Simulation summary

compound & space group & functional & result \\
\hline
Zr2Cr4Co3C3 & C2/c & r²SCAN & EFG tensor eigenvalue V$_{zz}$ for Zr 5.04 ×10²¹ V/m²; Zr quadrupolar asymmetry parameter η$_Q$ 0.31; magnitude of C$_Q$(Zr) 21.4 MHz; highest-frequency Zr NQR line 6.31 MHz \\
Cu$_2$RbIBr$_2$ & P2$_1$/m & r²SCAN+rVV10 & EFG tensor eigenvalue V$_{zz}$ for Rb 1.84 ×10²¹ V/m²; Rb quadrupolar asymmetry parameter η$_Q$ 0.00; magnitude of C$_Q$(Rb) 5.94 MHz; highest-frequency Rb NQR line 2.97 MHz; EFG tensor eigenvalue V$_{zz}$ for Cu 2.11 ×10²¹ V/m²; Cu quadrupolar asymmetry parameter η$_Q$ 0.70 \\
Tb$_5$Sb$_3$ & P6$_3$/mcm & r²SCAN+rVV10 & EFG tensor eigenvalue V$_{zz}$ for Sb 6.69 ×10²¹ V/m²; Sb quadrupolar asymmetry parameter η$_Q$ 0.28; magnitude of C$_Q$(Sb) 87.9 MHz; highest-frequency Sb NQR line 26.0 MHz \\
C12H11ClN4O2 & P-1 & r²SCAN+rVV10 & EFG tensor eigenvalue V$_{zz}$ for Cl 34.7 ×10²¹ V/m²; Cl quadrupolar asymmetry parameter η$_Q$ 0.15; magnitude of C$_Q$(Cl) 68.5 MHz; highest-frequency Cl NQR line 34.4 MHz \\
In$_4$AuSr & Cmcm & r²SCAN & EFG tensor eigenvalue V$_{zz}$ for Sr 3.72 ×10²¹ V/m²; Sr quadrupolar asymmetry parameter η$_Q$ 0.14; magnitude of C$_Q$(Sr) 27.4 MHz; highest-frequency Sr NQR line 4.57 MHz \\
GdCuPb & P63/mmc & r²SCAN & EFG tensor eigenvalue V$_{zz}$ for Gd -2.90 ×10²¹ V/m²; Gd quadrupolar asymmetry parameter η$_Q$ 0.07; magnitude of C$_Q$(Gd) 89.0 MHz; highest-frequency Gd NQR line 44.5 MHz; EFG tensor eigenvalue V$_{zz}$ for Cu 3.15 ×10²¹ V/m²; Cu quadrupolar asymmetry parameter η$_Q$ 0.03 \\
Be$_2$LiNa$_3$F$_8$ & P2$_1$/c & r²SCAN & EFG tensor eigenvalue V$_{zz}$ for Li -0.064 ×10²¹ V/m²; Li quadrupolar asymmetry parameter η$_Q$ 0.61; magnitude of C$_Q$(Li) 0.062 MHz; highest-frequency Li NQR line 0.033 MHz \\
SnPdHo & Pnma & r²SCAN & EFG tensor eigenvalue V$_{zz}$ for Pd 4.70 ×10²¹ V/m²; Pd quadrupolar asymmetry parameter η$_Q$ 0.26; magnitude of C$_Q$(Pd) 75.0 MHz; highest-frequency Pd NQR line 22.2 MHz; EFG tensor eigenvalue V$_{zz}$ for Sn 11.8 ×10²¹ V/m²; Sn quadrupolar asymmetry parameter η$_Q$ 0.01 \\
MnAs$_4$ & C2/m & r²SCAN & EFG tensor eigenvalue V$_{zz}$ for Mn 2.85 ×10²¹ V/m²; Mn quadrupolar asymmetry parameter η$_Q$ 0.30; magnitude of C$_Q$(Mn) 22.8 MHz; highest-frequency Mn NQR line 6.72 MHz \\
Pt$_2$IrCr & P4/mmm & r²SCAN & EFG tensor eigenvalue V$_{zz}$ for Cr 1.00 ×10²¹ V/m²; Cr quadrupolar asymmetry parameter η$_Q$ 0.00; magnitude of C$_Q$(Cr) 3.64 MHz; highest-frequency Cr NQR line 1.82 MHz \\
C$_4$H$_{20}$I$_8$N$_2$O$_4$Sb$_2$ & P2$_1$/c & r²SCAN+rVV10 & EFG tensor eigenvalue V$_{zz}$ for N -2.57 ×10²¹ V/m²; N quadrupolar asymmetry parameter η$_Q$ 0.90; magnitude of C$_Q$(N) 1.27 MHz; highest-frequency N NQR line 1.24 MHz; EFG tensor eigenvalue V$_{zz}$ for Sb -5.30 ×10²¹ V/m²; Sb quadrupolar asymmetry parameter η$_Q$ 0.41 \\
SiBCNH$_3$Cl$_5$ & P2$_1$/m & r²SCAN+rVV10 & EFG tensor eigenvalue V$_{zz}$ for C 3.96 ×10²¹ V/m²; C quadrupolar asymmetry parameter η$_Q$ 0.04; EFG tensor eigenvalue V$_{zz}$ for N -5.25 ×10²¹ V/m²; N quadrupolar asymmetry parameter η$_Q$ 0.82; magnitude of C$_Q$(N) 2.59 MHz; highest-frequency N NQR line 2.48 MHz \\